DFT results

When the transformation of H$_{2}$O plus SiH$_{3}$Cl into HCl plus SiH$_{3}$(OH) under aqueous conditions (in pure water, 1 M undissociated molecules, continuum solvation only) is calculated with r2SCAN-D4/SMD//B3LYP-D4 (remark: checked against only a few measurements), the Gibbs energy of reaction at 25 °C is 5.7 kJ/mol. When the reaction 2 Ni(Me-amd)2(g) + SiH3CH3(g) → Ni2Si(s) + 2 HMe-amd(g) + 2 CH3NCCH2(g) + 2 CH2NH(g) + 3/2 H2(g) + CH3(g) (HMe-amd: N,N'-dimethylacetamidine, Me-amd: N,N'-dimethylacetamidinate) is calculated with ωB97M(2) with measured sublimation enthalpies and rev-vdW-DF2's formation energy of the solid (remark: the same calculation in ωB97M-V missed its lab check), the reaction enthalpy at 298 K is 4.75 eV. We ran transition-state theory on HSE06-D3(BJ)//r2SCAN+rVV10 on dicarbonyl(methylcyclopentadienyl)(nitrosyl)molybdenum adsorbed on hydroxylated ($\bar{1}$11) surface of monoclinic ZrO$_{2}$, with 4.5 bridging OH groups per nm² (1.33 nm² surface unit cell) (remark: not checked against measurements) and found that its Arrhenius activation energy of molecular desorption (250 °C) is 1.11 eV, its log10 of the rate constant of molecular desorption in s⁻¹ (150 °C) is 5.7, its log10 of the rate constant of molecular desorption in s⁻¹ (250 °C) is 8.2, its log10 of the rate constant of molecular desorption in s⁻¹ (350 °C) is 9.9 and its log10 of the rate constant of molecular desorption in s⁻¹ (450 °C) is 11.1. We ran r2SCAN+rVV10//rev-vdW-DF2 on the reaction Ti(CH3)2Cp2* → Ti(CH3)Cp2* + CH3* on Si-terminated C54-TiSi2(111) (remark: this method puts whole depositions too far uphill) and found that its reaction energy (each species adsorbed separately) is -0.86 eV. When the gas-phase dissociation Ru(allyl)Br(CO)2 → RuBr(CO)2 + allyl is calculated with ωB97M-V//ωB97X-D3(BJ) (remark: not checked against measurements), the bond dissociation energy at 0 K is 2.32 eV. When a surface O atom (bonded to H and Al; accepting an H bond from O; level with the surface's top heavy atom; one of 9 alike) of AlN(0001) with three OH and one H$_{2}$O per four outermost Al atoms, one on each is calculated with r2SCAN+rVV10 (remark: the slab has an unscreened polarization field; the surface is metastable, as it has a lower form), the bond length O-H is 0.97 Å, the bond length O-Al is 1.77 Å and the hydrogen-bond length from H to its acceptor (accepted from O) is 1.68 Å. We ran rev-vdW-DF2 on the band of the rock of CH3 bonded to N (mixed with the rock of CH3 bonded to C; the 3rd highest in wavenumber of 3 such; 3 modes per cell) at the reacting site after the step Hf(NEtMe)4 → Hf(NEtMe)3* + NEtMe* on bare β-Si3N4(0001) (1.5 nm² cell) (remark: not checked against measurements; the product may have lower forms) and found that its infrared intensity (per cell, field normal to the surface) is 1.7 km/mol. When O at an interstitial site in amorphous In-Ga-Zn oxide (In:Ga:Zn = 2:3:1 at. ratio) (at a site where it rests at charge 0 as a peroxide ion, with O bonded to In at 2.12 Å, In at 2.19 Å, and O bonded to Ga at 2.00 Å, Ga at 2.03 Å) is calculated with HISS (remark: a learned potential made the glass; not checked against measurements, and a related check on crystals missed; one site in one model), the transition level below conduction band (0/-2) is 1.72 eV and the transition level above valence band (0/-2) is 1.93 eV. We ran HISS + transition-state theory with a kT/h prefactor on O vacancy near the amorphous ZrO$_{2}$/amorphous Al$_{2}$O$_{3}$ interface (0.1 Å into the amorphous Al2O3 from interface 1, total charge +1, reaction: H in the O vacancy → the vacancy + H on a nearby anion) (remark: one path at one site in one model; an end point may not be fully relaxed; not checked against measurements) and found that its log10 of the zero-point-corrected reverse rate per second (at 125 °C) is 5.2 and its log10 of the zero-point-corrected reverse rate per second (at 400 °C) is 8.6. We ran ωB97M-V//ωB97X-D3(BJ) on the gas-phase dissociative electron attachment e⁻ + EtNH2 → CH2NH2⁻ + CH3 (parent molecule: ethylamine) (remark: not checked against measurements) and found that its thermochemical threshold energy at 0 K is 4.02 eV. We ran LAK ΔSCF on r2SCAN geometries on an In atom (with a share of the trapped electrons; neighbours O at 2.21, 2.28, 2.32, 2.33 and 2.36 Å; nearest metal Ga at 3.23 Å; 1.97 Å from the defect) at an O vacancy (charge 0; the missing O was bonded to 3 In and 1 Zn; nearest metals In at 1.9 Å, In at 2.0 Å, In at 2.4 Å, Zn at 2.7 Å and Ga at 3.6 Å) in amorphous In-Ga-Zn oxide (In:Ga:Zn = 4:1:1) (remark: not checked against measurements; a learned potential made the glass; it may ionize in a larger cell) and found that its core-level In 3d binding-energy shift (relative to its element's mean in the defect-free film) is -0.45 eV. We ran r2SCAN meta-GGA on O at the coincidence boundary between Mo (110) and Ti (0001) (Γ = 1/1.05 atoms/nm², 15:14 interface supercell, twisted by 0.4°, Ti lattice strained 1.4% and -0.6%) (remark: this method missed its lab check; an idealized interface, with no sites tried inside the Ti; the partner has distorted; a lower, rearranged form isn't counted; the host has moments that may be an artifact) and found that its Rice-Wang change in the work of separation per solute atom (negative if embrittling) (solute on the Ti fracture surface) is -1.05 eV and its change in the work of separation per area (solute on the Ti fracture surface) is -0.16 J/m². We ran r2SCAN+rVV10 on tetrakis(dimethylamido)titanium adsorbed on a full inhibitor layer of acetylacetone (enol) (bound by Hacac → C5H7O2* + ½ H2; 2.5 per nm²), less one molecule per cell, on bare Ru(0001) (1.57 nm² cell) and found that its shortest distance from the molecule's H to the surface's Ru is 2.37 Å, its height of the precursor's Ti above the undisturbed layer's top heavy atom is 2.6 Å and its net Bader charge of the adsorbed molecule is 0.02 e. We ran r2SCAN meta-GGA on substitutional Si on the Sc site at the Σ5 (310)[001] symmetric tilt grain boundary in L1₂-ordered Al$_{3}$Sc (area per solute atom of 1.06 nm²) (remark: not checked against measurements) and found that its Rice-Wang change in the work of separation per solute atom (negative if embrittling) (solute at its most stable site on either fracture surface) is -1.04 eV, its change in the work of separation per area (solute at its most stable site on either fracture surface) is -0.16 J/m² and its free-surface segregation energy from a substitutional site in bulk Al3Sc (negative if bound) (solute at its most stable site on either fracture surface) is -2.45 eV. When a single Cu atom adsorbed on monolayer MoS$_{2}$ is calculated with transition-state theory on rev-vdW-DF2 with r2SCAN+rVV10's prefactor (remark: the same calculation in r2SCAN+rVV10 missed its lab check on barriers), the rate per path of hopping in the easiest direction (25 °C) is 8e+08 s⁻¹, the rate per path of hopping in the easiest direction (100 °C) is 4.5e+09 s⁻¹, the rate per path of hopping in the easiest direction (250 °C) is 3.2e+10 s⁻¹ and the rate per path of hopping in the easiest direction (400 °C) is 9.7e+10 s⁻¹. When a surface Ti atom (bonded to 5 N, and to C of the adsorbate; 0.1 Å below the adsorbate-free surface's top heavy atom) beside reacted SiMe3Cl (split into C3H9Si (on N and Ti) and Cl (on Ti)) on bare TiN (100) substrate (θ = 0.86 nm⁻²) is calculated with r2SCAN on r2SCAN+rVV10 geometries (remark: other products may be lower), the Bader charge of Ti (ground state) is 1.79 e and the Bader charge of Ti (with the core hole, counting its charge) is 1.42 e.